Computed values

[DFT-PBEsol] Au2 Hf1 Zr3 (110) (P4mm), 4.6 Å film: E_surf = 1.84 J/m²
[TM] Ca4 Mg1 (110) (I4/m), 6.8 Å film: workfunction = 2.98 eV
[MACE-MPA-0 (machine-learned potential)] Ge4 Pd2 Sr3 (C2/m): compression modulus = 51 GPa
[HISS] Cd5 S6 Se1 Zn2 (R3m), neutral cadmium antisite on the zinc site (next to 4 S), 42-atom cell: calculated maximum bandgap in the neighbourhood of the Fermi energy = 2.595 eV, calculated energy of the lowest unoccupied state relative to the highest occupied state = 2.595 eV
[HSE06+D3] C₃NH₅Br (P-1): calculated lowest direct bandgap = 4.938 eV
[EAM (force field)] Co1 Ni3 (P-6m2): mean atomic volume = 11.0 Å³ per atom
[DFT-HSE06] Cu1 In1 S2 (010) (Pna2₁), 15.5 Å film: ionization energy = 5.87 eV; vs lab value: Cu1 In1 S2 (I-42d): ionisation energy 5.05 eV
[optB88-vdW] Ge1 La2 Ni4 P3 (P-4m2), antimony-for-germanium substitution, 1 in 4: DOS within ~0.4 eV of EF = 0.553 states/eV per atom
[r2SCAN+SOC] AlB2-type MoB₂: DOS within ~0.4 eV of EF = 0.471 states/eV per atom
[DFT-r2SCAN] Al1 Li1 Mo2 O8 (P-1), tantalum-for-molybdenum substitution (site 1 of 2), 1 in 8: energy of substitution = -0.48 eV
[r2SCAN+SOC] Rh1 Ru1 V1 Zn1 (F-43m): calculated energy gap = 0.00 eV
[DFT-HSE06] Y4Ru3Rh (P4/mmm): DOS within ~0.4 eV of EF = 0.468 states/eV per atom
[DFT (LDA)] VNi2Al (P4/mmm), (110) surface, 7.5 Å film: workfunction = 4.76 eV
[Stillinger-Weber (force field)] Cd3 Hg3 S2 Se4 (P1): mean atomic volume = 26.9 Å³ per atom
[r2SCAN+SOC] Zr2WMo3 (R-3m), Ti substituting for W, 1 in 4: energy of substitution = -0.03 eV
[DFT-r2SCAN] Mg2 S1 Te1 (11-20) (R3m), 10.6 Å film: CBM depth below vacuum = 2.98 eV
[DFT-PBEsol] Hf3 Rh2 Zr1 (P4mm), tungsten-for-zirconium substitution, 1 in 4: DOS within ~0.4 eV of EF = 0.708 states/eV per atom
[PET-MAD-S 1.6 (machine-learned potential)] As4 P1 Sb1 Sc8 Se2 (C2/m): compression modulus = 82 GPa
[DFT-HSE06] perovskite CuSeO3 (Pnma) (remark: doubtful): calculated maximum bandgap in the neighbourhood of the Fermi energy = 3.123 eV; vs lab value: CuSeO3 (phase not stated): band gap 3.9 eV
[DFT-PBEsol] thortveitite (Sc₂Si₂O₇) (C2/m), vanadium-for-silicon substitution, 1 in 8: calculated energy of the lowest unoccupied state relative to the highest occupied state = 0.127 eV
[SevenNet-0 (machine-learned potential)] Cu1 Mg2 Sc1 (P4mm), neutral copper antisite on the magnesium site (12-fold site), 32-atom cell, from the pure elements: ΔEf = 0.24 eV
[DFT-r2SCAN] SrGe2O5 (P-1) (remark: doubtful): reciprocal of the direction-averaged inverse hole effective mass = 2.772 m_e
[DFT-PBEsol] C2 S1 V4 Zn1 (P-6m2), neutral zinc vacancy, 32-atom cell: DOS within ~0.4 eV of EF = 0.668 states/eV per atom
[DFT (LDA)] As1 Sc2 Se1 (P4/mmm), neutral arsenic antisite on the selenium site, 32-atom cell, from the pure elements (remark: doubtful: it includes the strain energy of another functional's geometry): ΔEf = 0.54 eV